{"formula": "zircon-type HfSiO4", "case": "H-vacancy pair (H_{i}–V_{O}), net charge 0, electron spin 1/2, roughly Cs local symmetry", "xc": "hybrid DFT (HSE06)", "remark": "this charge is never the stable one", "total spin population on the H atoms [electrons]": 0.21, "total spin population on the Hf atoms [electrons]": 0.51, "total spin population on the O atoms [electrons]": 0.20, "total spin population on the Si atoms [electrons]": 0.08}
{"formula": "monoclinic HfO2", "sg": "P21/c", "case": "N on O's site next to interstitial H, charge -1, spin 1/2, on the O site with 3 Hf at a mean 2.08 Å, about C1 symmetry", "xc": "PBEsol on HSE06 geometries", "remark": "this charge is never the stable one", "total spin population on the H atoms [electrons]": 0.01, "total spin population on the Hf atoms [electrons]": 0.63, "total spin population on the N atoms [electrons]": 0.01, "total spin population on the O atoms [electrons]": 0.35}
{"formula": "rutile (TiO2)", "case": "H interstitial defect (H_{i}), 0 charge state, S = 1/2, symmetry close to C1", "xc": "r2SCAN on HSE06 geometries", "total spin population on the H atoms [electrons]": 0.00, "total spin population on the O atoms [electrons]": 0.01, "total spin population on the Ti atoms [electrons]": 0.98}
{"formula": "hexagonal La2O3", "case": "O-H pair (O_{i}–H_{i}), net charge 0, electron spin 1/2, roughly Cs local symmetry", "xc": "PBEsol on HSE06 geometries", "remark": "this charge is never the stable one", "total spin population on the H atoms [electrons]": 0.02, "total spin population on the La atoms [electrons]": 0.04, "total spin population on the O atoms [electrons]": 0.95}
{"formula": "low quartz (SiO2)", "case": "H-vacancy pair (H_{i}–V_{O}), 0 charge state, S = 1/2, symmetry close to C1", "xc": "hybrid DFT (HSE06)", "remark": "this charge is never the stable one", "total spin population on the H atoms [electrons]": 0.00, "total spin population on the O atoms [electrons]": 0.36, "total spin population on the Si atoms [electrons]": 0.64}
{"formula": "monoclinic ZrO2", "sg": "P21/c", "case": "N on O's site next to interstitial H, charge +1, spin 1/2, on the O site with 3 Zr at a mean 2.09 Å, about C1 symmetry", "xc": "r2SCAN on HSE06 geometries", "remark": "this charge is never the stable one", "total spin population on the H atoms [electrons]": 0.04, "total spin population on the N atoms [electrons]": 0.72, "total spin population on the O atoms [electrons]": 0.24, "total spin population on the Zr atoms [electrons]": -0.01}
{"formula": "beta-Si3N4", "case": "H-H pair (H_{i}–H_{i}), net charge -1, electron spin 1/2, roughly Cs local symmetry", "xc": "hybrid DFT (HSE06)", "remark": "this charge is never the stable one", "total spin population on the H atoms [electrons]": 0.00, "total spin population on the N atoms [electrons]": 0.36, "total spin population on the Si atoms [electrons]": 0.64}
{"formula": "Si2N2O", "sg": "Cmc21", "case": "vacancy of Si next to interstitial H, charge -2, spin 1/2, about C1 symmetry", "xc": "PBEsol on HSE06 geometries", "total spin population on the H atoms [electrons]": 0.00, "total spin population on the N atoms [electrons]": 0.93, "total spin population on the O atoms [electrons]": 0.03, "total spin population on the Si atoms [electrons]": 0.04}
{"formula": "Si-I", "case": "O-H pair (O_{i}–H_{i}), net charge 0, electron spin 1/2, roughly Cs local symmetry", "xc": "DD-PBE0 on HSE06 geometries", "remark": "this charge is never the stable one; probably depends on the cell's size", "total spin population on the H atoms [electrons]": 0.06, "total spin population on the O atoms [electrons]": 0.01, "total spin population on the Si atoms [electrons]": 0.93}
{"formula": "bixbyite In2O3", "case": "H-N pair (H_{i}–N_{O}), +1 charge state, S = 1/2, symmetry close to C1", "xc": "DD-PBE0 on HSE06 geometries", "remark": "this charge is never the stable one", "total spin population on the H atoms [electrons]": 0.00, "total spin population on the In atoms [electrons]": -0.01, "total spin population on the N atoms [electrons]": 0.84, "total spin population on the O atoms [electrons]": 0.16}